- N2SnSr in I-42d: r²SCAN average Bader volume per Sr atom 17.9 Å3, average Bader volume per Sn atom 14.8 Å3, average Bader volume per N atom 17.6 Å3
- SeSn3Zr5 in P63/mcm: r²SCAN ε′(633 nm) 3.8, imaginary part of the dielectric constant at a wavelength of 633 nm 19
- Ag2La5Zn in I4/mcm: r²SCAN lanthanum 5d density of states at the Fermi energy per eV per lanthanum atom 1.41, lanthanum 4f density of states at the Fermi energy per eV per lanthanum atom 0.14, silver 4d density of states at the Fermi energy per eV per silver atom 0.088, zinc 3d density of states at the Fermi energy per eV per zinc atom 0.019
- NbRu2Sn in I4/mmm: r²SCAN unscreened Drude plasma energy 3.42 eV, lowest bare plasma energy over all polarisations 2.37 eV, first (lowest) plasmon energy 15.48 eV, solar absorptance α_s (opaque) 49 %, daylight transmittance of a 10 nm film 13 %, bandwidth of hyperbolic dispersion 0.00 eV
- Na4NiO6Ru in C2: r²SCAN+U enthalpy of formation -1.54 eV/atom
- HfSc2Zn5 in I4/mmm: r²SCAN nearest-neighbour Hf–Zn distance 2.74 Å, NN Zn–Zn separation 2.74 Å, nearest-neighbour Sc–Zn distance 2.80 Å
- PrBr2 in R3m: r²SCAN+rVV10 electron eff. mass (ab plane) 1.2 m0, effective electron mass in the c direction 9.9 m0
- CaPt4Y3 in Pm: r²SCAN lightness in the CIE L*a*b* color space 73, CIE 1976 a* coordinate 4, yellowness (b*) -3, CIELAB chroma C* 5
- Zr6RuPd in I4/mmm: r²SCAN reflectivity (450 nm) 52 %, reflectivity (550 nm) 60 %, reflectivity (633 nm) 64 %, reflectivity (650 nm) 64 %
- CsYMgCl6 in P312: r²SCAN+rVV10 shifted to the HSE06 gap refractive index n (λ → ∞) 1.61, electronic dielectric constant 2.61, RI at 589 nm 1.63, Δn(λ → ∞) 0.006, birefringence at 589 nm 0.007, ν_d 45
- CInTi2 in R-3m: r²SCAN reflectivity (450 nm) 50 %, reflectivity (550 nm) 52 %, reflectivity (633 nm) 52 %, reflectivity (650 nm) 53 %
- C3H10BaNO9P3 in P-1: r²SCAN+rVV10 shifted to the HSE06 gap refractive index at 589 nm in a direction 12° from the b axis 1.62, RI at 589 nm (vibration direction 45° from a) 1.64, 589 nm refractive index for polarization 40° off the c-axis 1.66
- GaMg5Rh6 in Immm: r²SCAN imaginary dielectric function ε_2 (interband only) at 0.5 eV 54, imaginary dielectric function ε_2 (interband only) at 0.75 eV 23, imaginary dielectric function ε_2 (interband only) at 1 eV 14, imaginary dielectric function ε_2 (interband only) at 1.25 eV 9.1, imaginary dielectric function ε_2 (interband only) at 1.5 eV 10, imaginary dielectric function ε_2 (interband only) at 2 eV 13
- La2Pt4AgSb3 in P-4m2: r²SCAN reflectivity (450 nm) 47 %, reflectivity (550 nm) 46 %, reflectivity (633 nm) 46 %, reflectivity (650 nm) 47 %
- BaRh2GaGe in I4mm: r²SCAN atomic volume 21.1 Å³/atom
- ordered Mg1.5Zn3.5Au2 in C2/m: r²SCAN imaginary dielectric function ε_2 (interband only) at 0.5 eV 95, imaginary dielectric function ε_2 (interband only) at 0.75 eV 63, imaginary dielectric function ε_2 (interband only) at 1 eV 50, imaginary dielectric function ε_2 (interband only) at 1.25 eV 39, imaginary dielectric function ε_2 (interband only) at 1.5 eV 33, imaginary dielectric function ε_2 (interband only) at 2 eV 20